r2SCAN+U predicts that Mo3O8ScZn (Cc) has a mean Bader charge (Zn) of 1.36 e, a mean Bader charge (Sc) of 2.14 e, a mean Bader charge (Mo) of 2.18 e and a mean Bader charge (O) of -1.26 e.

r2SCAN gives AgInSiS4 (I-4) a mean Bader charge (Ag) of 0.46 e, a mean Bader charge (In) of 1.37 e, a mean Bader charge (Si) of 2.69 e and a mean Bader charge (S) of -1.13 e.